amorphous SiCN:H with a hydrogen content of 39 at.% (simulation cell Si36N22C28H54), reaction Si-CH3 + CH3OH → Si-OCH3 + CH4 of one molecule with one Si-CH3 bond, at one 1.87 Å bond picked as typical, with the attacked Si bonded to 1 H and 3 C, and the leaving C to 3 H and 1 Si at angles of 105°, 113° and 114° to the bond; rev-vdW-DF2 on r²SCAN+rVV10 geometries (remark: not checked against measurements; the glass is a bond-switching model); reactant complex energy with respect to the isolated molecule and the empty glass: -0.63 eV
amorphous InGaZnO4 of low density (5.53 g/cm³), Zn atom (bonded to 4 O at 1.88 to 2.06 Å), defect-free, quenched sample 4; r²SCAN with semicore states (remark: such values missed their lab check; a learned potential made the glass); ⁶⁷Zn quadrupole coupling constant (C_Q): -27.1 MHz
interstitial H near the monoclinic HfO2(001)/amorphous SiO2 interface, 0.9 Å into the amorphous SiO2 from interface 1, bonded to 1 O at charge +1, bonded to 1 Si at charge -1; DFT (r2SCAN) (remark: one site in one model; a metastable level in HSE06; the H stays a proton, with its electrons on the stack's own atoms; the same calculation in HSE06 missed its lab check); E(0/-1) − Ev, m-HfO2: 2.00 eV
tetragonal (P42/nmc) Hf0.5Zr0.5O2:Sr with Sr at a cation-site fraction of 3.12% and compensating V_O at an O-site fraction of 1.56%, clamped to the polar phase's (001) plane at -3% biaxial strain, in its own lowest orientation, one quasi-random Zr16Hf15SrO63 cell; HSE06 on r²SCAN+rVV10 geometries (remark: not checked against measurements); calculated energy gap (counting any defect levels): 5.61 eV
gas-phase reaction IrCp(CO)(PMe3) → IrCp(CO) + PMe3; a collision-limit estimate on ωB97M-V//PBE0-D3(BJ) (remark: not checked against measurements; a ground state's spin is unsure); log10(k∞,max/s⁻¹) at 200 °C: -13.3; log10(k∞,max/s⁻¹) at 300 °C: -7.6; log10(k∞,max/s⁻¹) at 400 °C: -3.6
β-Si3N4(0001) with 6.0 OH and 6.0 NH per nm², etch step (*N)2(*NH)SiF + H2O(g) → (*N)2SiF(OH)···*NH2 (H2O adding across the Si-N back bond (to *NH)), 1.50 nm² cell; HSE06-D3(BJ)//r²SCAN+rVV10 with a CCSD(T) cluster correction (remark: r2SCAN+rVV10 missed its lab check on barriers; the surface is metastable, as it has a lower form); activation energy from the adsorbed state: 2.05 eV; E(TS) − E(separated reactants): 1.52 eV; reverse activation energy: 0.82 eV
Ta3N5 in Cmcm, Mo interstitial, with the pure elements as reservoirs; rev-vdW-DF2 with HSE06 band edges (remark: a lower state may be missing; an unsure finite-size correction; not checked against measurements); E_form (EF at midgap): -0.12 eV; stable charge state q at midgap EF: 4 e
hexagonal MoSi2, I on the Si site; DD-RSH-CAM; r_min(I–Mo), charge state q = +3: 2.60 Å; off-centre displacement of the I atom at charge +3: 0.01 Å; r_min(I–Mo), charge state q = +2: 2.61 Å; off-centre displacement of the I atom at charge +2: 0.01 Å; r_min(I–Mo), charge state q = +1: 2.62 Å; off-centre displacement of the I atom at charge +1: 0.03 Å
CoSi in P213, interstitial Cl; DFT (r2SCAN) (remark: not checked against measurements; a host atom left its site as it relaxed; may not be converged with the cell's size); formation energy relative to the most stable Cl site in the extreme Co-rich limit, where a native defect has zero formation energy: 5.39 eV; formation energy relative to the most stable Cl site in the extreme Si-rich limit, where a native defect has zero formation energy: 3.71 eV; formation energy relative to the most stable Cl site, at the midpoint of the chemical potential range: 4.55 eV
gas-phase reaction Ti(C5Me5)(NMe2)3 → Ti(C5Me5)H(NMe2)2 + MeN=CH2; r²SCAN-D4//PBE0-D3(BJ) (remark: not checked against measurements); molar enthalpy of reaction, Δ_rH_m, at 298 K: 167.6 kJ/mol
alpha-quartz SiO2 in P3_221, Au interstitial, charge +2, spin 1/2, about C2 symmetry, nucleus: Si with 4 O at 1.57 to 1.70 Å, 2.88 Å from the atom with the most spin, mean of 2 alike; hybrid DFT (HSE06) (remark: the isotropic part lacks core polarization); isotropic hyperfine interaction with the ²⁹Si nucleus: 5.35 MHz; b(²⁹Si) (A∥ = a + 2b): 0.35 MHz
gas-phase protolysis Ir(EtCp)(cod) + CH3OH → Ir(CH3O)(cod) + EtCpH, EtCpH: 1-ethylcyclopentadiene, cod: 1,5-cyclooctadiene; PBE0-D3(BJ)//ωB97X-D3(BJ) (remark: the same calculation in ωB97M-V missed its lab check on activation energies; the saddle lies below the separated products; part of the path wasn't followed, so the barrier may be higher); enthalpy of the singlet transition state relative to the separated reactants at 298 K: 98.6 kJ/mol
amorphous indium gallium oxide with an atomic In:Ga ratio of 3:1, In atom (bonded to 6 O; 2.87 Å from the defect) at interstitial H (charge -1; as H on metal; nearest metals In at 1.8 Å, In at 2.0 Å, Ga at 2.4 Å, In at 2.9 Å and In at 3.5 Å); HSE06 on r²SCAN geometries (remark: such values missed their lab check, which had only other elements; a learned potential made the glass; usually not the lowest form at this charge; includes a lasting rearrangement of the glass); ¹¹⁵In quadrupolar coupling constant C_Q: -128 MHz
HF-mediated Ge–Si bond scission in the SiGe model cluster Ge(SiH3)(OH)2-SiH3 in water, 3 further explicit waters, etchant at 1 mol/L, associative path; DLPNO-CCSD(T)/CBS//B3LYP-D4 plus ωB97M-V/SMD solvation (remark: this method missed its lab check; in ωB97M-V/SMD it lies below a neighboring minimum, so is no barrier from that side); relative Gibbs free energy of TS1 (Ge-F bond forming and 2 H transfers, 25 °C, separated reactants set to zero): 59.2 kJ/mol; free energy of the third transition state (2 hydrogen transfers) relative to the isolated reactants at 25 °C: 151.5 kJ/mol
gas-phase reaction AlMe2Cl(NCMe) → AlMe2Cl + MeCN, NCMe: acetonitrile; a collision-limit estimate on r²SCAN-D4//PBE0-D3(BJ) (remark: not checked against measurements); log10(k∞,max/s⁻¹) at 200 °C: 7.9; log10(k∞,max/s⁻¹) at 300 °C: 9.6; log10(k∞,max/s⁻¹) at 400 °C: 10.7
amorphous oxide with a metal composition of In:Ga:Zn = 3:2:1, O atom (bonded to 1 In, 1 Ga and 1 Zn; 3.21 Å from the defect) at an O vacancy holding one H (charge -1; as H on metal; the missing O was bonded to 2 In and 1 Zn; nearest metals In at 2.0 Å, Zn at 2.3 Å, In at 2.5 Å, Ga at 2.8 Å and Ga at 3.4 Å); LAK on r²SCAN geometries (remark: such values missed their lab check; a learned potential made the glass; it may ionize in a larger cell; metals trap two of the electrons, and in HSE06 such forms are almost never as stable as charge +1); ¹⁷O C_Q: -5.01 MHz